Simulation summary

Within HSE06, Sr2P2O2Se3 (space group No. 12) is found to have a formation energy of -1.51 eV/atom.
Zr4RhMn (space group No. 97) was studied in PET-OMat-S (machine-learned potential), where its formation energy equals -0.29 eV/atom.
Within BEEF-vdW, CrPt4 (space group No. 2) (remark: doubtful: it includes the strain energy of another functional's geometry) is found to have a formation energy of -0.11 eV/atom.
Within r²SCAN+D3(BJ)-ATM, ordered CuIn0.5Ga0.5O2 (space group No. 166) is found to have a formation energy of -1.37 eV/atom.
KMg3CdP3 (space group Pmm2) was studied in HSE06 (remark: doubtful: it includes the strain energy of another functional's geometry), where its formation energy equals -0.59 eV/atom.
Within r²SCAN, NiAu5 (space group No. 10) (remark: doubtful: it includes the strain energy of another functional's geometry) is found to have a formation energy of 0.09 eV/atom.
SrCu2SiS4 (space group No. 112) was studied in r²SCAN, where its formation energy equals -0.89 eV/atom.
In4SnC2Se (space group P-6m2) was studied in RPA@r²SCAN, where its formation energy equals 0.47 eV/atom.
Within MACE-MPA-0 (machine-learned potential), Ru2Co2Al7 (space group No. 12) (remark: doubtful: it relaxed to a cell whose proportions differ from the given one's by over 8%) is found to have a formation energy of -0.49 eV/atom.
Within vdW-DF3-opt1, Pt2Ge3 (space group No. 164) is found to have a formation energy of -0.22 eV/atom.
La3FeSn (space group No. 99) was studied in PBEsol, where its formation energy equals -0.41 eV/atom.
Within HSE06, NiCoSn4 (space group I422) (remark: doubtful: it includes the strain energy of another functional's geometry) is found to have a formation energy of 0.02 eV/atom.
ordered Cs0.5Rb0.5Na2As (space group No. 25) was studied in r²SCAN (remark: doubtful: it includes the strain energy of another functional's geometry), where its formation energy equals -0.50 eV/atom.
Rb3Na6SbAs2O12 (space group No. 23) was studied in HSE06, where its formation energy equals -1.73 eV/atom.
Within PBEsol, ordered In0.2Sc0.8N (space group No. 87) is found to have a formation energy of -1.62 eV/atom.
ordered Ir2Si0.5Ge0.5 (space group No. 31) was studied in r²SCAN, where its formation energy equals -0.29 eV/atom.
Within r²SCAN+rVV10, Mo2SnS3Se3 (space group No. 156) is found to have a formation energy of -0.51 eV/atom.
Within HSE06, NaBe4Bi3 (space group No. 166) (remark: doubtful: it includes the strain energy of another functional's geometry) is found to have a formation energy of 0.29 eV/atom.
Al5Sc3 (space group No. 65) was studied in PBEsol, where its formation energy equals -0.43 eV/atom.
Na2NbBr4I2 (space group No. 139) was studied in SOGGA, where its formation energy equals -1.08 eV/atom.
Within SOGGA, TiRh6Au2 (space group No. 71) is found to have a formation energy of -0.19 eV/atom.
Within HSE06, FeCoMn4 (space group No. 11) (remark: doubtful: it includes the strain energy of another functional's geometry) is found to have a formation energy of 0.25 eV/atom.
Within r²SCAN-L, Y3FeIn (space group No. 221) (remark: doubtful: it includes the strain energy of another functional's geometry) is found to have a formation energy of -0.01 eV/atom.
Within BLYP, Ba2IrCuO6 (space group No. 225) (remark: doubtful: it includes the strain energy of another functional's geometry) is found to have a formation energy of -1.69 eV/atom.